{"compound": "ordered Ba0.5Sr0.5SnZnSb2", "space_group": "Cm, monoclinic", "method": "PBEsol", "formation energy [eV/atom]": -0.4}
{"compound": "F2 O4 Pb2 Se1", "space_group": "C2/c, monoclinic", "method": "SevenNet-0 (machine-learned potential)", "formation energy [eV/atom]": -1.4}